| Compound | Space group | Theory | Density of states N(E) averaged over approximately EF ± 0.4 eV [states/eV per atom] |
|---|---|---|---|
| Sn3Pd12Nb | P4/mmm, #123 | optB86b-vdW | 0.393 |